Computed values

Within harmonic transition-state theory on r²SCAN+rVV10//rev-vdW-DF2, the reaction Ru(dmbd)(CO)* → Ru(dmbd)* + CO* on Ru/Si-terminated CsCl-type RuSi(110) (dmbd: 2,3-dimethylbutadiene) (remark: the same calculation in rev-vdW-DF2 missed its lab check on barriers) is found to have a 200 °C forward rate constant, log10(k/s⁻¹) of 6.0, a 300 °C forward rate constant, log10(k/s⁻¹) of 7.1, a 400 °C forward rate constant, log10(k/s⁻¹) of 8.0 and a 300 °C reverse rate constant per site at unit coverages, log10(k/s⁻¹) of 7.4.